Simulation summary

hydroxylated wurtzite ZnO(0001) (5.6 bridging OH/nm²), surface Zn atom (bonded to 4 O; 1.4 Å below the adsorbate-free surface's top heavy atom) beside the adsorbed product of the step O-ZnEt* + OH → O-Zn(OH)* + Et (earlier: ZnEt2 binds at O-H and loses Et as C2H6), adsorbed at a surface density of 0.92 × 10¹⁴ per cm² by r2SCAN on r2SCAN+rVV10 geometries (remark: the slab has an unscreened polarization field; the product may have lower forms) -> Zn Bader charge (ground state) 1.28 e, final-state Bader charge of Zn, including the core-hole charge 1.84 e
clean Ru(0001), Zn atom (bonded to 2 C, and to 2 Ru of the surface) of intact adsorbed ZnMe2, adsorbed at a surface density of 0.99 × 10¹⁴ per cm² by r2SCAN on r2SCAN+rVV10 geometries (remark: at best metastable, as a reacted form is lower) -> Zn Bader charge (ground state) 0.67 e, final-state Bader charge of Zn, including the core-hole charge 1.05 e, extra electrons in the adsorbate's Bader volumes with the core hole relative to the ground state (overestimate of charge transfer) 0.67